first transition state in the aqueous cleavage of the Si-O bond of Si(NH2)3-OSiH3 (a cluster model of silicon oxynitride) by H2PO4⁻, 3 further explicit waters, etchant at 1 mol/L, associative path; at this point: Si-O forms and H transfer
functional: B3LYP-D4/C-PCM
Si–O_LG distance (LG: leaving group): 1.657 Å
magnitude of the imaginary wavenumber: 98 cm-1
forming Si–O bond distance: 2.361 Å
bond angle between the attacking and departing groups: 175 deg

second transition state of F⁻ attack on the SiO<sub>2</sub> model cluster SiF<sub>3</sub>-OSiH<sub>3</sub> in aqueous solution (Si–O cleavage pathway), 6 further explicit waters, etchant at 1 mol/L, associative path; at this point: Si-O forms
functional: B3LYP-D4/C-PCM
Si–O_LG distance (LG: leaving group): 1.677 Å
magnitude of the imaginary wavenumber: 69 cm-1
forming Si–O bond distance: 3.014 Å
bond angle between the attacking and departing groups: 78 deg

second transition state in the aqueous cleavage of the Si-O bond of Si(CH2CH2CF3)(OH)2-OSiH3 (a cluster model of a low-k film or a silane's monolayer) by HF2⁻, 3 further explicit waters, etchant at 1 mol/L, associative path; at this point: Si-O breaks and H transfer
functional: B3LYP-D4/C-PCM
Si–O_LG distance (LG: leaving group): 1.920 Å
magnitude of the imaginary wavenumber: 97 cm-1

the third intermediate in the aqueous cleavage of the Si-O bond of Si(OSiH3)F2-OSiH3 (a cluster model of SiO2) by OH⁻, 6 further explicit waters, etchant at 1 mol/L, associative path; at this point: adduct
functional: B3LYP-D4/C-PCM
Si–O_LG distance (LG: leaving group): 1.816 Å

second transition state in the aqueous cleavage of the Si-O bond of Si(OH)3-OH by acid hydrolysis with H3O⁺, 4 further explicit waters, etchant at 1 mol/L, associative path; at this point: Si-O breaks and 2 H transfers
functional: B3LYP-D4/C-PCM
Si–O_LG distance (LG: leaving group): 2.007 Å
magnitude of the imaginary wavenumber: 528 cm-1

third transition state for Si–O bond cleavage in Si(OH)<sub>3</sub>-OSi(OH)<sub>2</sub>F (SiO<sub>2</sub> cluster model) by H<sub>3</sub>PO<sub>4</sub> in water, 3 further explicit waters, etchant at 1 mol/L, associative path; at this point: Si-O breaks and H transfer
functional: B3LYP-D4/C-PCM
Si–O_LG distance (LG: leaving group): 1.901 Å
magnitude of the imaginary wavenumber: 277 cm-1

third transition state in the aqueous cleavage of the Si-O bond of Si(CH3)2(OH)-OSiH3 (a cluster model of a low-k organosilicate) by HF with HCl, 3 further explicit waters, etchant at 1 mol/L, its parts already together, associative path; at this point: Si-O breaks and H transfer
functional: B3LYP-D4/C-PCM
Si–O_LG distance (LG: leaving group): 2.284 Å
magnitude of the imaginary wavenumber: 92 cm-1

fourth transition state in the aqueous cleavage of the Si-O bond of SiF3-OAl(OH)3⁻ (a cluster model of a silicate of Al) by OH⁻, 3 further explicit waters, etchant at 1 mol/L, associative path; at this point: Si-O forms
functional: B3LYP-D4/C-PCM
remark: continuum solvation is poor at so high a charge
Si–O_LG distance (LG: leaving group): 1.753 Å
magnitude of the imaginary wavenumber: 86 cm-1
forming Si–O bond distance: 2.751 Å
bond angle between the attacking and departing groups: 83 deg

the transition state of the gas-phase reaction Hf(CH3O)(MeCp)2(CH3) + cyclo[OSiH2OSiH2OSiH2] → Hf(OSiH2OSiH2OSiH2OCH3)(MeCp)2(CH3), singlet path; second reactant: a molecular model of a siloxane ring of three Si; surface modeled: silica
functional: ωB97X-D3(BJ)
forming Si–O bond length: 1.78 Å
Mayer bond order between the bond-forming Si and O atoms: 0.71

the fifth intermediate in the aqueous cleavage of the Si-O bond of Si(NH2)2(OH)-OSiH3 (a cluster model of silicon oxynitride) by HF with H3PO4, 3 further explicit waters, etchant at 1 mol/L, its parts already together, associative path; at this point: adduct
functional: B3LYP-D4/C-PCM
Si–O_LG distance (LG: leaving group): 1.873 Å
interatomic distance between Si and F in the new bond: 1.692 Å
angle between the newly bound group and the leaving group at the reaction center: 176 deg

second transition state in the aqueous cleavage of the Si-O bond of Si(NH2)2(OH)-OSiH3 (a cluster model of silicon oxynitride) by two HF, 3 further explicit waters, etchant at 1 mol/L, its parts already together, associative path; at this point: 2 H transfers
functional: B3LYP-D4/C-PCM
Si–O_LG distance (LG: leaving group): 1.656 Å
magnitude of the imaginary wavenumber: 944 cm-1

fourth transition state in the aqueous cleavage of the Si-O bond of Si(OH)2F-OSi(OH)3 (a cluster model of SiO2) by acid hydrolysis with H3O⁺, 4 further explicit waters, etchant at 1 mol/L, associative path; at this point: Si-O breaks
functional: B3LYP-D4/C-PCM
Si–O_LG distance (LG: leaving group): 2.234 Å
magnitude of the imaginary wavenumber: 123 cm-1